Ba-Pt-Cu compound BaPt3Cu2 (P6/mmm, #191), neutral H_i, 36-atom cell, from the pure elements; DFT-r2SCAN; defect formation enthalpy ΔH_f: 0.14 eV
Zr3C2S (P63/mmc), Si substituting for C, 1 in 16; DFT-HSE06; substitution energy E_sub: 2.49 eV
YAsSe (Pnma), (010) surface, 7.7 Å film; DFT-PBEsol; conduction band minimum below the vacuum level: 4.70 eV
Hf2Ta2AlC3 (hafnium tantalum aluminum carbide) (P6_3/mmc, #194), Ga_Al, 25% Ga; DFT-r2SCAN; N(E) within ~0.4 eV of E_F: 0.244 states/eV per atom
ordered Sn0.75Ge0.25O2 (Cm, #8), neutral Ge_i, 36-atom cell, from the pure elements; DFT-PBEsol (remark: doubtful: a label or description may not fit the structure that was computed); defect formation enthalpy ΔH_f: 0.88 eV
ordered WSe1.5Te0.5 (P1, #1), Bi_Se (site 5 of 6), 1 in 12; HSE06+D3(BJ); substitution energy E_sub: 2.64 eV
Mn-Fe-Ni-Ga compound MnFeNiGa (F-43m, #216), (110)-oriented surface, 6.0 Å film; DFT-PBEsol (remark: doubtful); N(E) within ~0.2 eV of E_F: 1.034 states/eV per atom; spin polarization ratio near the Fermi energy: 8.27 %; max. atomic spin moment m_s: 3.163 μ_B
alpha-As2Te3, vanadium incorporated on the As sublattice (6-fold site), 1 in 12; r²SCAN+rVV10; cell parameter a: 14.59 angstrom; b-axis length: 4.010 angstrom; lattice parameter c: 9.978 angstrom; ⟨d⟩ from the doped site to its 6 NNs: 2.777 angstrom; change in average atomic volume: -0.841 %